When PdAu5Zn4 (P4/mmm) is calculated with r2SCAN, the reflectivity (450 nm) is 64 %, the reflectivity (550 nm) is 70 %, the reflectivity (633 nm) is 77 % and the reflectivity (650 nm) is 78 %.
When intermetallic ScWMn4 (F-43m) is calculated with r2SCAN, the reflectivity (450 nm) is 53 %, the reflectivity (550 nm) is 55 %, the reflectivity (633 nm) is 56 % and the reflectivity (650 nm) is 55 %.
When Y2AuZn3 (Fmmm) is calculated with r2SCAN, the reflectivity (450 nm) is 37 %, the reflectivity (550 nm) is 61 %, the reflectivity (633 nm) is 66 % and the reflectivity (650 nm) is 66 %.
When Pd2PtAg (R-3m) is calculated with r2SCAN, the reflectivity (450 nm) is 63 %, the reflectivity (550 nm) is 64 %, the reflectivity (633 nm) is 69 % and the reflectivity (650 nm) is 69 %.